Calculated properties

crystal	space group	case	theory	remark	net p spin on the atom (in its PAW sphere) [electrons]
HfO2	Pca21	Ta on Hf's site next to Zr on Hf's site, charge -1, spin 1, about C1 symmetry, nucleus: O with 2 Hf at 2.08 to 2.09 Å and 1 Ta at 2.12 Å, 2.12 Å from the atom with the most spin	HSE06	the electron may be partly the host's own	0.002